According to HSE06 hybrid DFT, a neutral Rh vacancy in CaMnRhP2 [I-4m2] (25-atom cell) has a density of states within about 0.4 eV of the Fermi energy of 0.304 states/eV per atom.

At the r2SCAN meta-GGA level, L21 TaCo2Ga shows a density of states within about 0.4 eV of the Fermi energy of 0.217 states/eV per atom, a degree of spin polarisation around EF of 88.24 % and a highest spin moment of any atom of 1.151 Bohr magnetons.

According to r2SCAN meta-GGA, Ca2PtAu [P4/mmm] has a density of states within about 0.4 eV of the Fermi energy of 0.422 states/eV per atom.

According to r2SCAN+SOC, Si replacing Al (Si(Al)) (4-fold site) in Ba3Sr2Al5Sn [P-6m2] (1 out of 20) has a density of states within about 0.4 eV of the Fermi energy of 0.368 states/eV per atom.

At the DFT (PBEsol) level, a neutral Pd-site vacancy (V(Pd)) (site 3 of 3) in Pt2Pd5Al [Pbam] (periodic cell with 32 atoms) shows a density of states within about 0.4 eV of the Fermi energy of 1.028 states/eV per atom.

According to DFT (PBEsol), Au replacing Ni (Au(Ni)) in γ′-Ni3Al [Pm-3m] (1 out of 24) has a density of states within about 0.4 eV of the Fermi energy of 0.948 states/eV per atom, a degree of spin polarisation around EF of -22.38 %, a total magnetic moment per cell of 4.687 Bohr magnetons and a highest spin moment of any atom of 0.280 Bohr magnetons.

According to HSE06 hybrid DFT, Y2Au3Ga4Al [C222] has a density of states within about 0.4 eV of the Fermi energy of 0.305 states/eV per atom.

According to r2SCAN meta-GGA, Ca3MgCuSe5 [Imm2] has a density of states within about 0.4 eV of the Fermi energy of 0.413 states/eV per atom.

At the DFT (PBEsol) level, a neutral Fe-site vacancy (V(Fe)) in MnFeAl2 [Cmcm] (periodic cell with 32 atoms) shows a density of states within about 0.4 eV of the Fermi energy of 0.933 states/eV per atom, a degree of spin polarisation around EF of -65.71 %, a total magnetic moment per cell of 20.98 Bohr magnetons and a highest spin moment of any atom of 2.221 Bohr magnetons.

At the WC level, a neutral In-on-Ru antisite (In(Ru)) in Y2RuIn3 [P6_3/mmc] (periodic cell with 36 atoms) shows a density of states within about 0.4 eV of the Fermi energy of 0.584 states/eV per atom.

According to optB88-vdW, Si replacing C (Si(C)) (site 1 of 2) in Zr5C4O [C2/m] (1 out of 12) has a density of states within about 0.4 eV of the Fermi energy of 0.296 states/eV per atom.

At the SCAN+rVV10 level, YNi3AuB [P-31m] shows a density of states within about 0.4 eV of the Fermi energy of 0.433 states/eV per atom.

At the DFT-LDA level, Ru replacing Ti (Ru(Ti)) in L12 TiPt3 (1 out of 8) (remark: doubtful) shows a density of states within about 0.4 eV of the Fermi energy of 0.686 states/eV per atom.

At the DFT-LDA level, Zr replacing Ta (Zr(Ta)) (site 3 of 3) in Ta3WO6 [R3] (1 out of 12) shows a density of states within about 0.4 eV of the Fermi energy of 0.369 states/eV per atom.

At the AM05 level, double perovskite Ba2LiOsO6 shows a density of states within about 0.4 eV of the Fermi energy of 0.518 states/eV per atom.

According to r2SCAN+SOC, SrNi2Ga9 [P6/mmm] has a density of states within about 0.4 eV of the Fermi energy of 0.320 states/eV per atom.

According to AM05, TaRu5 [C2/c] has a density of states within about 0.4 eV of the Fermi energy of 0.999 states/eV per atom.

At the HSE06+D3(BJ) level, a neutral Bi-site vacancy (V(Bi)) (site 2 of 2) in BaBi4O6Br2 [I4/mmm] (periodic cell with 26 atoms) shows a density of states within about 0.4 eV of the Fermi energy of 0.110 states/eV per atom.

At the HISS level, W5Si3 [C2/c] shows a density of states within about 0.4 eV of the Fermi energy of 0.445 states/eV per atom.

At the r2SCAN meta-GGA level, InGa2Sn [P4/nmm] (remark: doubtful) shows a density of states within about 0.4 eV of the Fermi energy of 0.499 states/eV per atom.

At the r2SCAN+D3(BJ)-ATM level, a neutral Ti-on-Pt antisite (site 2 of 4) in Ti2Pt9Ge [P4/mmm] (24-atom cell) shows a density of states within about 0.4 eV of the Fermi energy of 0.594 states/eV per atom.

At the vdW-DF-C09 level, a neutral Ni-on-Ru antisite (Ni(Ru)) in LaNiRuGe2 [I-4m2] (periodic cell with 25 atoms) shows a density of states within about 0.4 eV of the Fermi energy of 0.700 states/eV per atom.

According to DFT (PBEsol), Sn4SbAs2 [I-42m] has a density of states within about 0.4 eV of the Fermi energy of 0.369 states/eV per atom.

According to DFT (PBEsol), a neutral Fe-on-Sc antisite (Fe(Sc)) (site 2 of 5) in Sc12FeAl3 [P4/mmm] (periodic cell with 32 atoms) has a density of states within about 0.4 eV of the Fermi energy of 1.298 states/eV per atom, a degree of spin polarisation around EF of -7.58 % and a highest spin moment of any atom of 2.410 Bohr magnetons.

At the DFT (PBEsol) level, MgHfPd2 [P63/mmc] shows a density of states within about 0.4 eV of the Fermi energy of 0.589 states/eV per atom.

At the DFT-LDA level, CuZnAs [Cmc2_1] shows a density of states within about 0.4 eV of the Fermi energy of 0.092 states/eV per atom.

According to r2SCAN+SOC, a neutral Cu interstitial in Au8CuIn2 [Immm] (33-atom cell) has a density of states within about 0.4 eV of the Fermi energy of 0.312 states/eV per atom.

At the DFT (PBEsol) level, a neutral Au-site vacancy (V(Au)) (site 3 of 3) in La2Au4AgGe3 [P-4m2] (periodic cell with 30 atoms) shows a density of states within about 0.4 eV of the Fermi energy of 0.444 states/eV per atom.

At the HSE06 hybrid DFT level, Mn2Ge [P6_3/mmc] shows a density of states within about 0.4 eV of the Fermi energy of 0.562 states/eV per atom, a degree of spin polarisation around EF of -50.72 % and a highest spin moment of any atom of 4.252 Bohr magnetons.

At the DFT-LDA level, Y6In2NO [Fm-3m] shows a density of states within about 0.4 eV of the Fermi energy of 0.468 states/eV per atom.

At the HISS level, B replacing C (B(C)) in HfZrCN [I-4m2] (1 out of 8) shows a density of states within about 0.4 eV of the Fermi energy of 0.185 states/eV per atom.

According to TM, Cu9Co2Sb [P-3m1] (remark: not the ground state; doubtful) has a density of states within about 0.4 eV of the Fermi energy of 0.503 states/eV per atom.